Simulation summary

gas-phase protolysis Al(CH3CH(CH3)O)(CH3)2 + N2H4 → Al(NH2NH)(CH3)2 + CH3CH(CH3)OH | r²SCAN-D4//ωB97X-D3(BJ) | ΔH_rxn at 298 K: 41.5 kJ/mol
splitting of a free WO(NH2) molecule into neutral W(NH2) and O fragments | ωB97M-V//ωB97X-D3(BJ) (remark: not checked against measurements; a ground state's spin is unsure) | BDE at 0 K: 7.19 eV
perovskite-type SrTiO3 in which lanthanum replaces 3 of the strontium atoms and aluminum replaces 3 of the titanium atoms in 8 formula units, single stress-free SQS cell, P1, axes apc ≤ bpc ≤ cpc | DFT (PBEsol) (remark: the same calculation in PBEsol on the r2SCAN+rVV10 structure missed its lab check) | ion-clamped dielectric constant in the a direction: 5.51 | b-axis optical permittivity: 5.59 | electronic (ion-clamped) permittivity along c: 5.49
free pair of neutral silicon and cesium atoms, lowest electronic state found, classical scattering, repulsive part of the potential, vs. center-of-mass energy | scalar-relativistic Hartree-Fock (remark: not checked against measurements) | σm at 100 eV: 4.81 Å² | σm at 300 eV: 2.68 Å² | σm at 1000 eV: 1.31 Å² | σm at 3000 eV: 0.613 Å²
amorphous 3:1:1 indium-gallium-zinc oxide, Ga atom (bonded to 5 O at 1.86 to 2.05 Å), pristine structure from quench run 2 | r²SCAN with semicore states (remark: such values missed their lab check; a learned potential made the glass; the sign means little, as η is near 1) | ⁷¹Ga NMR quadrupolar coupling parameter C_Q: 7.8 MHz
S substituting for Al at the coincidence interface of Al3Sc(111) with Ta-terminated WC-type TaN(0001), 1 solute per 0.87 nm², 1:4 surface unit cell match, twist angle 0°, TaN strain -1.6% and -1.6% | DFT (PBEsol) (remark: the same calculation in r2SCAN missed its lab check; an idealized interface, with no sites tried inside the TaN; the conductor would break within itself first) | Rice-Wang change in work of separation per solute atom, solute on the Al3Sc fracture surface (negative if embrittling): -1.31 eV
decomposition of adsorbed acetylacetonate to CH3C(O)CC(CH3)O* and H* over Ir(111), acac: acetylacetonate | optB88-vdW//rev-vdW-DF2 (remark: the same calculation in rev-vdW-DF2 missed its lab check) | transition-state energy relative to the adsorbed reactant: 0.51 eV
gas-phase reaction CH3N(CH3)CH2CH2NCH2 → HN(CH3)2 + CH2CHNCH2 | optB88-vdW//PBE0-D3(BJ) (remark: not checked against measurements) | enthalpy of reaction at 298 K: 56.6 kJ/mol
amorphous SiO2 with 4.1 OH per nm², reaction O-[C3H9Si]* + ZrCl4 → O-ZrCl3* + [C3H9Si]Cl at a full inhibitor layer of (dimethylamino)trimethylsilane (bound by SiMe3(NMe2) + H* → SiC3H9* + C2H7N; 2.8 per nm²), less one molecule per cell,, 1.45 nm² cell | HSE06-D3(BJ)//r²SCAN+rVV10 (remark: not checked against measurements; one patch of a glass that a learned potential made; the slab has a lower form) | TS energy relative to separated reactants: 0.76 eV | barrier height measured from the adsorbed state: 1.75 eV | reaction energy to the adsorbed products, relative to the separated reactants: -0.78 eV | ΔE_rxn (separated reactants → separated products): -0.22 eV
the reaction CH2CHC* → CHCHC* + H* on N-terminated ε-TaN(10-11) | harmonic transition-state theory on optB88-vdW//rev-vdW-DF2 (remark: the same calculation in rev-vdW-DF2 missed its lab check on barriers) | log10 of the forward rate constant in s⁻¹ at 200 °C: 1.8 | log10 of the forward rate constant in s⁻¹ at 300 °C: 3.8 | log10 of the forward rate constant in s⁻¹ at 400 °C: 5.3 | 300 °C reverse rate constant per site at unit coverages, log10(k/s⁻¹): 1.8
bare (0001)-oriented β-Si3N4 surface, C atom (in C9H24HfN3; bonded to 3 H, C and Hf) of the adsorbed product of the step Hf(NEtMe)4 → Hf(NEtMe)3* + NEtMe*, adsorption density 0.67 nm⁻² | HSE06 ΔSCF on r²SCAN+rVV10 geometries (remark: not checked against measurements; the surface is metastable, as it has a lower form; the product may have lower forms) | C 1s core-level shift (CLS) relative to the C atom with 3 H and one C as nearest neighbors in the free Hf(NEtMe)4 molecule: 1.56 eV
ZnO (P6_3mc, hexagonal), As_O at the (10-10) IDB* inversion domain boundary, in the q = -1 charge state | PBEsol on r²SCAN geometries (remark: not checked against measurements) | segregation energy at the site closest to the fault plane (negative = bound): 0.065 eV | minimum segregation energy among sites near the fault, negative if attractive: -0.015 eV